Task: estimate the GGA-PBEsol result for the Zn_Mg defect (next to 10 Mg and 2 Pb) in Mg₅Pb [P-62m] (1 of 30 replaced).
Answer: lattice constant a 5.587 Å, lattice constant c 5.163 Å, mean distance from the doped site to its 12 nearest neighbours 3.168 Å and change in volume per atom -1.050 %